Calculated properties

With r²SCAN+rVV10, we obtain for a sheet of C (two layers, parallel, C over a hollow) (remark: doubtful) a WF of 4.3 eV.